crystal, symmetry, case, functional, remark, result
copper, "Fm-3m, no. 225", "foreign W atom on the (100) crystal face, surface: vicinal (9 -1 1) (no reconstruction), step-edge direction: [011], terrace width: 11.4 Å, coverage: 1 W per 7.6 Å of step, W site: terrace adatom", DFT-PBEsol, converged only to about 0.04 eV, work-function shift Δφ with respect to the clean surface -0.35 eV
amorphous HfO2 with 6.7 F per nm², -, "ligand transfer F* + Hacac → acac* + HF, which hands acac to a top Hf atom (originally bonded to 5 F and 1 O), 1.19 nm² cell", r2SCAN+rVV10, "not checked against measurements; one patch of a glass that a learned potential made; the product has a lower form; the surface is metastable, as it has a lower form", "net reaction energy including product desorption, relative to the separated reactants 0.46 eV; E_des of the gaseous product 1.18 eV"